DFT results

gas-phase dissociative ionization e⁻ + BMe(OH) → BMe⁺ + OH + 2 e⁻
functional: ωB97M-V//ωB97X-D3(BJ)
remark: not checked against measurements
thermodynamic energy threshold E_thr at 0 K: 13.86 eV

boron-doped wurtzite Al0.67Sc0.33N (16.7% of cation sites), no applied stress, one SQS realization with cell contents Al24Sc16B8N48, uniformly poled (one domain)
functional: GGA-PBEsol
remark: the same calculation in r2SCAN+rVV10 missed its lab check
piezoelectric coefficient d33: 28.4 pm/V
piezoelectric coefficient d31: -10.0 pm/V
piezoelectric coefficient d15: -2.2 pm/V
d33,f of a substrate-clamped film along the c axis: 14.79 pm/V